formula & symmetry & case & method & remark & result \\
\hline
clean (100) surface of aluminum & - & recoil ejection of Al from the surface, 1.27 nm² cell at 0 K, one run after an energy transfer of 4.473 eV knocks the outermost Al outward along the normal, initially 8 Al–Al bonds to the surface & r²SCAN molecular dynamics & - & force pulling the Al back (at 9.34 fs) 0.82 eV/Å; force pulling the Al back (at 19.43 fs) 1.04 eV/Å; force pulling the Al back (at 28.42 fs) 1.11 eV/Å; force pulling the Al back (at 40.16 fs) 1.14 eV/Å; force pulling the Al back (at 53.35 fs) 1.12 eV/Å; force pulling the Al back (at 65.9 fs) 1.04 eV/Å \\
aqueous [Sn(OH)(H2O)3]⁺ & - & distorted seesaw, singlet & B3LYP-D4/C-PCM with no outer waters & - & highest harmonic wavenumber 3821 cm-1 \\
splitting of the silicon model compound Si(OH)$_3$-SiH$_3$ at the Si-Si bond by the HF$_2$⁻ anion in water & - & no further explicit waters, etchant at 1 mol/L, associative path & ωB97M-V/SMD//B3LYP-D4 & this method missed its lab check; with so few waters the separated reactants lie too high, so the etchant seems too reactive & Gibbs energy of the reactant complex relative to the separated reactants (25 °C) -6.2 kJ/mol; Gibbs energy of the first transition state relative to the separated reactants (Si-F forms, 25 °C) 23.0 kJ/mol; Gibbs energy of the intermediate relative to the separated reactants (adduct, 25 °C) 10.0 kJ/mol; Gibbs energy of the second transition state relative to the separated reactants (Si-Si breaks and 2 H transfers, 25 °C) 34.7 kJ/mol; Gibbs energy of the product complex relative to the separated reactants (25 °C) -107.1 kJ/mol \\
stack of monoclinic HfO2(010) between Mo(110) electrodes & - & interface number 1 & HSE06 & one small model of the interface; this method failed its lab check on electron barriers & hole barrier from the Fermi level to the oxide's VBM 4.20 eV \\
thermal decomposition of gaseous Ni(CO)$_4$ to solid nickel and 4 CO(g) & - & - & rev-vdW-DF2 & this method missed its lab check, putting depositions too far uphill & electronic reaction energy 2.85 eV; reaction free energy with each gas at 1 bar (200 °C) 0.69 eV; reaction free energy with each gas at 1 bar (300 °C) 0.28 eV; reaction free energy with each gas at 1 bar (400 °C) -0.12 eV \\
amorphous SiO2 with 4.1 OH per nm² & - & iodoethane adsorbed, 1.45 nm² cell, gas at 10 Pa & transition-state theory on ωB97M-V//r²SCAN+rVV10 & not checked against measurements; one patch of a glass that a learned potential made; the slab has a lower form & log10 of the equilibrium fractional coverage by the intact molecule, ignoring reactions (250 °C) -5.8 \\
Pt(MeCp)Me3 adsorbed on fluorinated α-Al2O3(0001), with 15.3 bridging F per nm² & - & molecularly adsorbed at 0.73 per nm² & ωB97M-V//r²SCAN+rVV10 & not checked against measurements & adsorption energy (negative if bound) -0.53 eV \\
Al$_3$Sc & #221 & Cr_Al at the (111) APB, fault vector 1/2[1$\bar{1}$0] & r2SCAN & not checked against measurements & segregation energy (on the site nearest the fault plane, negative if bound) 0.072 eV; segregation energy (on the lowest site near the fault, negative if bound) -0.412 eV; change in the fault energy per 1% of sites (estimated for a dilute random solution) 0.0 mJ/m² \\
InGaZnO$_4$ with an amorphous structure & - & O atom (bonded to 2 In, 1 Ga and 1 Zn; 3.11 Å from the defect) at an O vacancy (charge 0; the missing O was bonded to 3 In and 1 Ga; nearest metals Ga at 1.8 Å, In at 2.0 Å, In at 2.3 Å, In at 2.6 Å and Ga at 3.6 Å) & r2SCAN & such values missed their lab check; a learned potential made the glass; it may ionize in a larger cell & quadrupole coupling C_Q of ¹⁷O -0.93 MHz; field-gradient asymmetry η 0.83 \\
F–H bond scission in adsorbed HF to give adatoms on carbon-precovered Mo(110) (11.6 C atoms/nm²) & - & surface cell area 1.12 nm² & RPBE//rev-vdW-DF2 & the surface itself rearranges; the layer rearranges into a lower form than its reference; the layer has a lower arrangement that the search missed; counts from the reactant's rearranged layer; the search may have missed a lower arrangement of the layer; may include a further rebuilding of the surface & reverse activation barrier from the separately adsorbed products 2.27 eV \\
the reaction Ta(NH3)F4* → Ta(NH3)F3* + F* on N-terminated ε-TaN(10-11) & - & - & r²SCAN+rVV10//rev-vdW-DF2 & the same calculation in rev-vdW-DF2 missed its lab check; the barrier may be too low, as DFT didn't follow the whole path & activation barrier from the adsorbed reactant 0.30 eV \\
rutile TiO2 with 1 Y for Ti and 1 Ta for Ti in 16 formula units & - & lowest arrangement found, stress-free, space group Cm & r²SCAN+rVV10 & not checked against measurements; the rutile cell can't hold a distortion that may lower it & largest displacement of O from its ideal site 0.32 Å \\
Sr atom dissolved interstitially in amorphous InGaZnO$_4$ & - & +2 charge state, average over supercells & r2SCAN & not checked against measurements; a learned potential made the glass & barrier to migrate 10 Å from its lowest site 3.26 eV \\
gas-phase dissociative electron attachment e⁻ + Mo(MeCp)(NO) → Mo(MeCp) + NO⁻ & - & - & PBE0-D3(BJ)//ωB97X-D3(BJ) & not checked against measurements; a ground state's spin is unsure & thermochemical threshold energy at 0 K 3.38 eV \\
Zr$_2$Al & #140 & (110)-oriented single crystal, current direction [001], completely diffuse boundary scattering at the surfaces & r²SCAN + a Boltzmann size-effect model & not checked against measurements; its bulk resistivity comes from a calculation that missed its lab check & square-wire resistivity at 295 K (5 nm wide) 43.4 μΩ cm; square-wire resistivity at 295 K (10 nm wide) 37.4 μΩ cm; square-wire resistivity at 295 K (20 nm wide) 34.5 μΩ cm \\
intermediate complex in the ligand exchange TiBr$_4$ + Al(CH$_3$)$_2$Cl → TiBr$_3$Cl + Al(CH$_3$)$_2$Br in the gas phase & - & spin multiplicity 1, containing both the breaking and the forming bonds & ωB97M-V//ωB97X-D3(BJ) & not checked against measurements & enthalpy at 298 K relative to the separated reactants -43.9 kJ/mol \\
H$_3$PO$_4$-induced Si–N bond scission at the Si(NH$_2$)$_2$-NH unit of the silicon nitride model ring Si(NH$_2$)$_2$NH(SiH$_2$NH)$_2$ in water & - & 3 extra explicit H2O, [etchant] = 1 M, associative pathway & ωB97M-V/SMD//B3LYP-D4 & this method missed its lab check & electronic energy of the product complex relative to the separated reactants -192.8 kJ/mol \\
free-standing (101) slab of polar orthorhombic (Pca21) ZrO$_2$ with 8 cation layers & - & polar axis: c, substitution: O → NH, number per face per cell: 3, cell area: 37 Å², face labels: by as-cut polarization & r²SCAN+rVV10 & not checked against measurements; the film left that phase as it relaxed, and what it became depends on the search & excess energy per surface area (mean of both faces, relative to the crystal and free NH3 and H2O at 0 K) 3.210 J/m²; energy relative to the bulk monoclinic (P21/c) phase and free NH3 and H2O at 0 K 963.4 meV per cation; energy change from the bare film (per O replaced by NH, taking up NH3 and giving off H2O, negative if favorable) 0.823 eV \\
the reaction COOH* → COH* + O* on Ru(10-11) & - & - & RPBE//rev-vdW-DF2 & - & activation barrier from the adsorbed reactant 0.72 eV \\
AlN(10-10), with one NH2 on each top Al and one H on each top N & - & reaction N-H* + GaMe3 → N-GaMe2* + CH4 (first ligand exchange), 0.93 nm² cell & rev-vdW-DF2//r²SCAN+rVV10 & not checked against measurements; includes a rearrangement after desorption & desorption energy of the gaseous product -0.14 eV \\
tetragonal ZrO$_2$:Ge (P42/nmc, Ge at 6.25% of cations) & - & on a (001) polar-phase template at -3% epitaxial strain, in its own energetically favored orientation, one Zr$_{30}$Ge$_2$O$_{64}$ quasirandom configuration & PBEsol & not checked against measurements & mean optical permittivity 5.47 \\
Al/Ni-terminated NiAl(110) with adsorbed CH3CCN(CH3)CH3 & - & - & r²SCAN+rVV10//rev-vdW-DF2 & the same calculation in rev-vdW-DF2 missed its lab check & adsorption energy (negative if bound) -2.55 eV; formation energy (against CH4(g), NH3(g) and H2(g)) 5.44 eV \\
clean MgO(100) surface & - & etch step SOCl2(g) → Cl (on 1 Mg) + SOCl (on 2 Mg and 1 O) (SOCl2 breaking its S-Cl bond), 1.41 nm² surface cell & RPBE//r²SCAN+rVV10 & not checked against measurements; a lower path may exist & activation barrier (from the adsorbed state) 0.72 eV; transition-state energy (relative to the separated reactants) 0.86 eV; reverse barrier 1.18 eV; overall barrier (largest rise from any state to a later one) 0.86 eV \\
bare bixbyite-type In$_2$O$_3$(111) & - & reaction In* + TiCl4(g) → [1 Ti in In's place, with 1 Cl adsorbed]* + InCl3(g) at a top In atom (originally bonded to 5 O), 1.78 nm² surface cell & ωB97M-V//r²SCAN+rVV10 & not checked against measurements & reaction energy of the conversion -2.12 eV \\
H-terminated Si(100)-(2×1) (one H per dimer atom) & - & etch step (*O)(*Si)(*SiH)SiH + HCl(g) → (*Si)(*SiH)SiHCl + *OH (HCl breaking the Si-O back bond; O inserted in one of its back bonds), 1.18 nm² surface cell & transition-state theory on HSE06-D3(BJ)//r²SCAN+rVV10 with a ωB97M-V cluster correction & r2SCAN+rVV10 missed its lab check on barriers & log10 of the rate of crossing the barrier in s⁻¹ (from the gas at 1 Torr, per free site, 25 °C) -12.1; log10 of the rate of crossing the barrier in s⁻¹ (from the gas at 1 Torr, per free site, 250 °C) -5.8; log10 of the rate of crossing the barrier in s⁻¹ (from the gas at 1 Torr, per free site, 600 °C) -2.4; log10 of the rate constant of crossing the barrier in s⁻¹ (from the adsorbed state, 25 °C) -7.0; log10 of the rate constant of crossing the barrier in s⁻¹ (from the adsorbed state, 250 °C) 1.1; log10 of the rate constant of crossing the barrier in s⁻¹ (from the adsorbed state, 600 °C) 5.3 \\
amorphous InGaZnO_x (In/Ga/Zn molar ratio 4/1/1) & - & O atom (bonded to 2 In, 1 Ga and 1 Zn at 1.92 to 2.28 Å), no defects, quench #2 & HSE06 on r²SCAN geometries & such values missed their lab check; a learned potential made the glass & quadrupole coupling C_Q of ¹⁷O 2.82 MHz \\
aqueous cleavage of the Si-N bond of Si(NHSiH3)2F-NHSiH3 (a cluster model of silicon nitride) by HO2⁻ (keeping its O-O bond) & - & 3 extra explicit H2O, [etchant] = 1 M, associative pathway & ωB97M-V/SMD//B3LYP-D4 & this method missed its lab check; the change with temperature is unreliable; ωB97M-V's Si-N barriers are far below those from measured etch rates & Gibbs energy barrier at 80 °C (largest rise from the reactants or any minimum reached first) 42.8 kJ/mol; log10 of the Eyring rate per bond in s⁻¹ (80 °C, 1 mol/L of etchant) 6.5 \\
N dangling bond (backed by two Si) near the interface of Si$_3$N$_4$ on the polar faces of GaN & - & 2.4 Å into the amorphous Si3N4 from interface 2, the N face, (000-1), of GaN against Si3N4, total charge 0, reaction: N-H + H′2 → N-H′ + HH′ & RPBE & one path at one site in one model; an end point may not be fully relaxed; the path dips below its start; not checked against measurements & reaction energy (final less initial state) 0.00 eV \\
surface-bound I2 on silicon-terminated tetragonal WSi$_2$(112) & - & - & optB88-vdW//rev-vdW-DF2 & the same calculation in rev-vdW-DF2 missed its lab check on binding energies; some starts fell apart, so it may be short-lived & harmonic free energy of adsorption at 10 Pa (200 °C) -0.11 eV; harmonic free energy of adsorption at 10 Pa (300 °C) 0.12 eV; harmonic free energy of adsorption at 10 Pa (400 °C) 0.34 eV \\
a regular Al-O bond near the interface of Al2O3 on Al0.25Ga0.75N(0001) & - & 1.6 Å into the amorphous Al2O3 from interface 1, the Ga face, (0001), of Al0.25Ga0.75N against Al2O3, total charge 0, reaction: among the atoms of Al-O + HF, a step that breaks O-Al, Al-F, O-H and Al-F and forms O-H, O-Al, Al-F and Al-F & HSE06 + transition-state theory with a kT/h prefactor & one path at one site in one model; a more direct path may be much lower; not checked against measurements & log10 of the zero-point-corrected forward rate per second (at 125 °C) -17.2; log10 of the zero-point-corrected forward rate per second (at 400 °C) -4.7; log10 of the zero-point-corrected reverse rate per second (at 125 °C) 9.1; log10 of the zero-point-corrected reverse rate per second (at 400 °C) 10.9 \\
gas-phase ion-pair formation e⁻ + ZnH(OMe) → Zn(OMe)⁺ + H⁻ + e⁻ & - & - & CCSD(T)//ωB97X-D3(BJ) & not checked against measurements & thermochemical threshold energy at 0 K 11.08 eV \\
amorphous In-Zn-O with In:Zn = 1:3 & - & O atom (bonded to 1 In and 3 Zn; 3.98 Å from the defect) at an O vacancy (charge 0; the missing O was bonded to 2 In and 2 Zn; nearest metals In at 1.4 Å, Zn at 2.1 Å, In at 2.7 Å, Zn at 3.2 Å and Zn at 3.3 Å) & r2SCAN & not checked against measurements; a learned potential made the glass; includes a lasting rearrangement of the glass; with the core hole its sign may differ & initial-state O 1s binding-energy shift (relative to its element's mean in the defect-free film) 0.15 eV; initial-state O 1s binding-energy shift (relative to the same atom without the defect) 0.12 eV \\